Simulation summary

1. CH3CH2OH* → CH2CH2OH* + H* step on rhodium(111) carrying 2.5 preadsorbed N,N'-dimethylacetamidinate (Me-amd) ligands per nm², 1.57 nm² cell, Me-amd: N,N'-dimethylacetamidinate: r²SCAN+rVV10//rev-vdW-DF2 (remark: the same calculation in rev-vdW-DF2 missed its lab check on clean surfaces' barriers; the slab's lower magnetic state isn't used; it binds differently on the clean surface; the clean surface's cell may differ in width) energy of the transition state less that on the clean surface, both relative to the gas 0.22 eV
2. wurtzite aluminum nitride [P6_3mc], substitutional sulfur on the nitrogen site next to substitutional zirconium on the aluminum site, charge +1, spin 1/2, about Cs symmetry, nucleus: N with 4 Al at 1.96 to 1.98 Å and 1 Zr at 2.42 Å, 2.42 Å from the atom with the most spin: DFT-HSE06 principal ¹⁴N hyperfine value (smallest in size) 1.25 MHz, principal ¹⁴N hyperfine value (middle in size) -2.23 MHz, principal ¹⁴N hyperfine value (largest in size) -2.28 MHz, core-polarization part of the isotropic ¹⁴N hyperfine coupling -0.54 MHz
3. reaction Cu(hfac)2(g) + HCOOH(g) → Cu(s) + 2 Hhfac(g) + CO2(g), Hhfac: hexafluoroacetylacetone (enol), hfac: hexafluoroacetylacetonate: ωB97M-V with measured sublimation enthalpies (remark: this method missed its lab check) reaction enthalpy at 298 K -0.75 eV
4. hydroxylated wurtzite ZnO(0001) surface with 5.6 OH per nm² in bridge sites, Sn atom (in Br3Sn; bonded to 3 Br, and to 2 O of the surface) of the adsorbed product of the step O-H* + SnBr4 → O-SnBr3* + HBr, adsorption density 0.92 nm⁻²: HSE06 ΔSCF on r²SCAN+rVV10 geometries (remark: not checked against measurements; the slab has an unscreened polarization field; the product may have lower forms; less sure, as electrons probably drifted into a level that the hole pulls down) core-level Sn 3d5/2 binding-energy shift (relative to Sn bonded to 4 Br in gaseous SnBr4) -4.19 eV
5. S-substituted GaP (F-43m, P-site dopant fraction 6.25%, dopant concentration 1.5×10²¹ cm⁻³), neutral dopants in a periodic supercell, undoped r2SCAN lattice parameters, without SOC: LAK on r²SCAN geometries (remark: not checked against measurements) dopant scattering potential for electrons (rms matrix element times cell volume, between states 1.15 Å⁻¹ apart and 0.03 eV from the band edge) 70 eV Å³
6. α-quartz silica, substitutional gallium on the silicon site next to substitutional gallium on the silicon site, charge -1, spin 1/2, about C1 symmetry, nucleus: Si with 4 O at 1.59 to 1.62 Å, 3.4 Å from the atom with the most spin: DFT-HSE06 net spin on the atom (in its Voronoi cell) 0.000 electrons
7. near-interface Si dangling bond with three Si back-bonds at HfSiO4/Si(001), 0.6 Å into the Si from interface 1, the upper (001) face of Si against HfSiO4, total charge 0, reaction: among the atoms of Si• + HCl, a step that breaks Cl-H and forms Si-H: DFT-HSE06 (remark: one path at one site in one model; a more direct path may be much lower; not checked against measurements) forward barrier 0.17 eV
8. C interstitial near the amorphous HfO2/amorphous InGaZn4O7 interface, on the amorphous HfO2 side of interface 2 at 0.4 Å, 3 O neighbours in the +4 state and 2 O + 1 Zn in the +2 state: DFT-HSE06 (remark: one site in one model; this method missed its lab check) isotropic C-13 hyperfine coupling of the atom with the most spin (charge state +3) 446.1 MHz